Simulation summary

crystal & case & method & remark & result \\
\hline
Ru(0001), with a quarter layer of O in hcp hollows (2×2) & C atom (bonded to 2 C and S) of intact adsorbed PhSH, coverage 0.99 per nm² & r2SCAN ΔSCF on r2SCAN+rVV10 geometries & its lab check passed, but had no case like this; at best metastable, as a reacted form is lower & C 1s core-level binding energy relative to E$_F$ (calibrated against one experimental peak) 284.75 eV \\
non-crystalline HfO$_2$ carrying 6.7 OH per nm² of surface & C atom (bonded to 3 H and C) of intact adsorbed butanal, coverage 0.84 per nm² & PBEsol ΔSCF on r2SCAN+rVV10 geometries & its lab check passed, but had no case like this; one small patch, and a learned potential made the glass; a bond of the surface opens & C 1s core ionization energy (relative to the vacuum level of the surface with no adsorbate, calibrated using one experimental peak) 289.63 eV \\
non-crystalline SiO$_2$ carrying 4.1 OH per nm² of surface & C atom (in C4H12NSi; bonded to 2 H, N and C; one of 2 alike) of the adsorbed product of the step O-H* + SiH2(NEt2)2 → O-SiH2(NEt2)* + HNEt2, coverage 0.69 per nm² & r2SCAN ΔSCF on r2SCAN+rVV10 geometries & its lab check passed, but had no case like this; one small patch, and a learned potential made the glass; the surface is metastable, as it has a lower form; the product may have lower forms & C 1s core ionization energy (relative to the vacuum level of the surface with no adsorbate, calibrated using one experimental peak) 291.14 eV \\
adsorbate-free Ir (111) facet & C atom (in C6H18N3Si; bonded to 3 H and N; C-N 1.45 Å) of reacted SiH(NMe2)3 (split into C6H18N3Si (on Ir) and H (on Ir)), coverage 0.98 per nm² & r2SCAN ΔSCF on r2SCAN+rVV10 geometries & its lab check passed, but had no case like this; other products may be lower; the hole is probably overscreened in this small cell & C 1s core-level binding energy relative to E$_F$ (calibrated against one experimental peak) 285.66 eV \\
gaseous 2-dimethylaminoethanol (Hdmae) & C atom (bonded to 3 H and N; one of 2 alike), isolated molecule & r2SCAN ΔSCF on r2SCAN+rVV10 geometries & - & vacuum-referenced C 1s core-level binding energy calibrated against one experimental peak 291.48 eV; C 1s binding energy shift relative to C bonded to 4 H in gas-phase CH$_4$ 0.64 eV; C 1s CLS in the initial-state approximation, relative to C bonded to 4 H in an isolated CH$_4$ molecule 1.24 eV; final-state contribution to the C 1s core-level shift relative to C bonded to 4 H in gas-phase CH$_4$ -0.60 eV \\
gaseous trimethoxy(phenyl)silane (SiPh(OMe)3) & C atom (bonded to H and 2 C; C-C 1.39 Å; the higher in binding energy of 2 such), isolated molecule & r2SCAN ΔSCF on r2SCAN+rVV10 geometries & - & vacuum-referenced C 1s core-level binding energy calibrated against one experimental peak 290.19 eV; C 1s binding energy shift relative to C bonded to 4 H in gas-phase CH$_4$ -0.65 eV; C 1s CLS in the initial-state approximation, relative to C bonded to 4 H in an isolated CH$_4$ molecule 0.84 eV; final-state contribution to the C 1s core-level shift relative to C bonded to 4 H in gas-phase CH$_4$ -1.49 eV \\
adsorbate-free Rh (111) facet & C atom (bonded to H and 2 C, and to Rh of the surface; C-C 1.47 to 1.50 Å, C-surface Rh 2.09 Å) of intact adsorbed Ru(EtCp)2, coverage 1.01 per nm² & RPBE ΔSCF on r2SCAN+rVV10 geometries & its lab check passed, but had no case like this; partly dissociated, with a bond stretched by over 18% & C 1s core-level binding energy relative to E$_F$ (calibrated against one experimental peak) 283.66 eV \\
adsorbate-free W (110) facet & C atom (in C8H13Pt; bonded to H and 2 C) of reacted Pt(MeCp)Me3 (split into C8H13Pt (on W) and CH3 (on W)), coverage 0.88 per nm² & PBEsol ΔSCF on r2SCAN+rVV10 geometries & its lab check passed, but had no case like this; other products may be lower & C 1s core-level binding energy relative to E$_F$ (calibrated against one experimental peak) 283.73 eV \\
β-Si3N4(0001) with 6.0 NH2 and 6.0 NH per nm² & C atom (in C4H14HfN3; bonded to 3 H and N; one of 4 alike) of the adsorbed product of the step N-Hf(NMe2)3* + NH3 → N-Hf(NH2)(NMe2)2* + HNMe2 (earlier: Hf(NMe2)4 binds at N-H and loses NMe2 as HNMe2), coverage 0.67 per nm² & HSE06 ΔSCF on r2SCAN+rVV10 geometries & its lab check passed, but had no case like this; the product may have lower forms & C 1s core ionization energy (relative to the vacuum level of the surface with no adsorbate, calibrated using one experimental peak) 289.19 eV \\
bare TiN (100) substrate & C atom (bonded to 2 H, C and Ru; one of 2 alike) of intact adsorbed tricarbonyl(2,3-dimethylbutadiene)ruthenium, coverage 0.86 per nm² & PBEsol ΔSCF on r2SCAN+rVV10 geometries & its lab check passed, but had no case like this; the hole is probably overscreened in this small cell; a charge-transfer final state, so the main line may lie higher & C 1s core-level binding energy relative to E$_F$ (calibrated against one experimental peak) 284.43 eV \\
clean C54 TiSi$_2$(001) surface & C atom (bonded to 2 H, C and S) of intact adsorbed EtSH, coverage 0.64 per nm² & PBEsol ΔSCF on r2SCAN+rVV10 geometries & its lab check passed, but had no case like this; the thin slab distorts; the surface is metastable, as it has a lower form & C 1s core-level binding energy relative to E$_F$ (calibrated against one experimental peak) 285.69 eV \\
OH/H-terminated Si(100)-(2×1) (one of each per dimer, all OH on the same side of the dimer row) & C atom (in C5H2F6O2; bonded to O and 2 C, and to Si of the surface) of reacted hexafluoroacetylacetone (enol) (inserted into a surface Si-Si bond), coverage 0.85 per nm² & PBEsol ΔSCF on r2SCAN+rVV10 geometries & its lab check passed, but had no case like this; other products may be lower & C 1s core ionization energy (relative to the vacuum level of the surface with no adsorbate, calibrated using one experimental peak) 291.27 eV \\
clean a-InGaZnO$_4$ slab & C atom (bonded to 3 H and Al; one of 2 alike) of intact adsorbed AlMe2Cl, coverage 0.86 per nm² & PBEsol ΔSCF on r2SCAN+rVV10 geometries & its lab check passed, but had no case like this; one small patch, and a learned potential made the glass; at best metastable, as a reacted form is lower & C 1s core ionization energy (relative to the vacuum level of the surface with no adsorbate, calibrated using one experimental peak) 289.04 eV \\
gaseous acetic acid (AcOH) & C atom (bonded to 3 H and C), isolated molecule & HSE06 ΔSCF on r2SCAN+rVV10 geometries & - & vacuum-referenced C 1s core-level binding energy calibrated against one experimental peak 291.61 eV; C 1s binding energy shift relative to C bonded to 4 H in gas-phase CH$_4$ 0.77 eV \\
clean α-Al$_2$O$_3$(0001) & C atom (bonded to 2 H, C and Ga; one of 2 alike) of intact adsorbed GaEt3, coverage 0.73 per nm² & HSE06 ΔSCF on r2SCAN+rVV10 geometries & its lab check passed, but had no case like this; at best metastable, as a reacted form is lower & C 1s core ionization energy (relative to the vacuum level of the surface with no adsorbate, calibrated using one experimental peak) 289.23 eV \\
adsorbate-free Co (0001) facet & C atom (in C3H7ClSi; bonded to 2 H, C and Si) of reacted Si(nPr)Cl3 (split into C3H7ClSi (on Co) and 2 × Cl (on Co)), coverage 1.19 per nm² & RPBE ΔSCF on r2SCAN+rVV10 geometries & its lab check passed, but had no case like this; other products may be lower & C 1s core-level binding energy relative to E$_F$ (calibrated against one experimental peak) 283.92 eV \\
bare RuAl(110) & C atom (bonded to 3 H and C) of intact adsorbed acetic acid, coverage 1.00 per nm² & PBEsol ΔSCF on r2SCAN+rVV10 geometries & its lab check passed, but had no case like this & C 1s core-level binding energy relative to E$_F$ (calibrated against one experimental peak) 285.07 eV \\
gaseous diethylselenium (SeEt2) & C atom (bonded to 2 H, C and Se; one of 2 alike), isolated molecule & RPBE ΔSCF on r2SCAN+rVV10 geometries & its lab check passed, but lacked some of these elements & vacuum-referenced C 1s core-level binding energy calibrated against one experimental peak 290.75 eV; C 1s binding energy shift relative to C bonded to 4 H in gas-phase CH$_4$ -0.09 eV \\
Mo(110), with half a layer of O in threefold hollows (2×1) & C atom (in C5HF6O2; bonded to H and 2 C) of reacted hexafluoroacetylacetone (enol) (split into C5HF6O2 (on Mo) and H (on O)), coverage 0.89 per nm² & PBEsol ΔSCF on r2SCAN+rVV10 geometries & its lab check passed, but had no case like this; other products may be lower & C 1s core-level binding energy relative to E$_F$ (calibrated against one experimental peak) 284.25 eV \\
Si$_{0.5}$Ge$_{0.5}$(100) with Si–OH and Ge–H on every dimer, alternating sides along the dimer row & C atom (in C5H8O2; bonded to O and 2 C) of reacted acetylacetone (enol) (inserted into a surface Ge-Si bond), coverage 0.82 per nm² & PBEsol ΔSCF on r2SCAN+rVV10 geometries & one random arrangement of the alloy; other products may be lower; less sure, as electrons probably drifted into a level that the hole pulls down & C 1s core ionization energy (relative to the vacuum level of the surface with no adsorbate, calibrated using one experimental peak) 290.67 eV \\
hydroxyl-covered β-Ga$_2$O$_3$(010) slab with 5.8 terminal and 5.8 bridging OH per nm² of surface & C atom (in C6H6N; bonded to N and 2 C) of the adsorbed product of the step OH* + aniline → NHPh* + H2O, coverage 0.73 per nm² & PBEsol ΔSCF on r2SCAN+rVV10 geometries & its lab check passed, but had no case like this; the product may have lower forms & C 1s core ionization energy (relative to the vacuum level of the surface with no adsorbate, calibrated using one experimental peak) 290.04 eV \\